Calculated properties

At the PBE+D3(BJ) level, a two-dimensional crystal of monoclinic SnTaSe4 (P2/m) (1 monolayer) shows a formation energy of -0.43 eV per atom. According to DFT-PBE, monoclinic Co4V2TiZrSi4 (Pm) has a formation energy of -0.69 eV per atom. At the PET-OMAD-S (machine-learned potential) level, cubic In3Ta5 (Im-3m) shows a formation energy of 0.28 eV per atom. At the DFT (LDA) level, In3Sb (Pmm2) shows a formation energy of 0.04 eV per atom. In the lab, BiY (Fm-3m) shows a formation enthalpy of -44 kcal/mol, or -0.954 eV/atom (NaCl type). According to MACE-MPA-0 (machine-learned potential), rock-salt BiY has a formation energy of -0.91 eV per atom. According to DFT-PBEsol, hexagonal Bi2Ba3Na3P (P-6) has a formation energy of -0.79 eV per atom. At the DFT-PBEsol level, cubic Co2FeTi (Fm-3m) shows a formation energy of -0.22 eV per atom. According to SCAN, Ga4As3P (P-43m) (remark: doubtful: it includes the strain energy of another functional's geometry) has a formation energy of -0.38 eV per atom. At the PET-MAD-S 1.6 (machine-learned potential) level, monoclinic NbP2 (C2/m) shows a formation energy of -0.76 eV per atom. According to PET-OMat-S (machine-learned potential), cubic Zn4Li4As3P (P-43m) has a formation energy of -0.53 eV per atom. According to PET-OMat-S (machine-learned potential), orthorhombic Zn3HgS2Se2 (Amm2) has a formation energy of -0.58 eV per atom. According to DFT-PBE, orthorhombic Al6CoIr5 (Cmmm) has a formation energy of -0.88 eV per atom. At the DFT-r2SCAN level, tetragonal Nb2TaTiC4 (P4mm) shows a formation energy of -0.82 eV per atom. According to DFT (LDA), a two-dimensional crystal of monoclinic In4TeSe2S (Pm) (1 monolayer) (remark: doubtful: it includes the strain energy of another functional's geometry) has a formation energy of -0.40 eV per atom. According to DFT-r2SCAN, monoclinic Ta3SiGe5 (C2) (remark: doubtful: it includes the strain energy of another functional's geometry) has a formation energy of -0.22 eV per atom. At the DFT-PBE level, orthorhombic AlGaAs2 (Pmn2_1) (remark: doubtful: it includes the strain energy of another functional's geometry) shows a formation energy of -0.41 eV per atom. Experiment gives CdTe (zincblende, F-43m) a formation enthalpy of -22.1 kcal/mol. According to DFT (LDA), wurtzite CdTe (P63mc) has a formation energy of -0.35 eV per atom. According to WC, cubic GeC2N4 (Pn-3m) has a formation energy of 0.24 eV per atom. At the DFT-PBEsol level, trigonal HfRbCsF6 (P3m1) (remark: doubtful: it includes the strain energy of another functional's geometry) shows a formation energy of -3.42 eV per atom. According to MACE-MPA-0 (machine-learned potential), rhombohedral Ag3CuO2 (R-3m) has a formation energy of -0.27 eV per atom. At the DFT-PBE level, tetragonal ZrHfO4 (I-4m2) (remark: doubtful: it includes the strain energy of another functional's geometry) shows a formation energy of -3.51 eV per atom. According to SCAN, monoclinic Sn5Si4C3 (Cm) (remark: doubtful: it includes the strain energy of another functional's geometry) has a formation energy of 0.55 eV per atom. According to DFT-PBEsol, monoclinic TaTiSi4 (P2_1/m) has a formation energy of -0.52 eV per atom. At the DFT-PBEsol level, Sn2GeSi (R3m) shows a formation energy of 0.17 eV per atom. According to MACE-MPA-0 (machine-learned potential), monoclinic Cd2Li4SiGeO8 (Pm) has a formation energy of -2.11 eV per atom. According to DFT-r2SCAN, monoclinic Mo2TiHfSi4 (C2/m) has a formation energy of -0.39 eV per atom. According to DFT-PBEsol, rhombohedral AlB4As5 (R3m) has a formation energy of 0.03 eV per atom. At the DFT-PBEsol level, cubic Al4As3P (Pm-3m) shows a formation energy of -0.25 eV per atom. Measurements on OsSe2 (Pa-3) find a formation enthalpy of -120.1 kJ/mol (298.15 K). According to DFT-r2SCAN, pyrite-type OsSe2 (remark: doubtful: it includes the strain energy of another functional's geometry) has a formation energy of -0.27 eV per atom. At the DFT-PBE level, SrRuO3 (Cmcm) shows a formation energy of -1.75 eV per atom. According to DFT-PBE, orthorhombic TiZrGe2Si2 (F222) has a formation energy of -0.48 eV per atom. At the DFT-PBE level, orthorhombic TaAgCs2S4 (Fddd) (remark: doubtful: it includes the strain energy of another functional's geometry) shows a formation energy of -1.10 eV per atom.